ScPd2Sn [P63/mmc, #194], (10-10) face, 11.6 Å film; HSE06; WF: 3.80 eV
Y4HfN5 [I4/m, #87], (110) face, 16.0 Å film; r2SCAN; WF: 1.89 eV
Mo2ReS4Se2 [Cm, #8], two-dimensional (2D) nanosheet, 2 layers; rev-vdW-DF2; WF: 4.35 eV
NbWS2Se2 [C2/m, #12], two-dimensional (2D) nanosheet, 1 layer; optB88-vdW (remark: doubtful); WF: 5.85 eV
Pd8InGa2 [Immm, #71], (001) face, 12.1 Å film; r2SCAN; WF: 4.82 eV
Th2Pd2In [P4/mbm, #127], (100) face, 7.8 Å film; HSE03; WF: 3.25 eV
GaAl2C [P63/mmc, #194], (10-10) face, 13.2 Å film; HSE06; WF: 3.90 eV
Mg3La4Sc [P4/mmm, #123], (110) face, 5.5 Å film; r2SCAN (remark: doubtful: the cells may differ in a second way, such as a distortion that only some of them made, so their differences needn't come from the stated change); WF: 2.85 eV
Y4NbN5 [I4], (110) surface, 10.6 Å film; PBEsol; WF: 1.76 eV
Na2PtSe2 [Cmc21], (100) surface, 5.6 Å film; r2SCAN; WF: 4.26 eV
IrCo2Ni, thin film exposing the (11-20) face, about 8 Å thick, with Ru for the outermost Co; PBEsol; WF: 4.82 eV
Pt4Cu5 [I4/mmm], (100) surface, 7.9 Å film; HSE06; WF: 4.79 eV